First-principles data

Formula & Symmetry & Case & Theory & Mean outward shift of the defect site's first shell of neighbours [Å] & Largest shift of a host atom [Å] \\
\hline
Ga$_{8}$Al$_{3}$ & C2/m & neutral Ga vacancy (VGa) (site 2 of 4), 44-atom cell & PBEsol & -0.103 & 0.230 \\
BaMgGe & P213 & neutral Ba vacancy, 24-atom cell & r2SCAN & -0.007 & 0.254 \\
BaZnIn & C2/m & neutral Ba vacancy (VBa), 24-atom cell & r2SCAN & -0.083 & 0.414 \\
SrAu$_{2}$In & P6$_{3}$/mmc & neutral Au vacancy (VAu), 32-atom cell & r2SCAN & -0.016 & 0.087 \\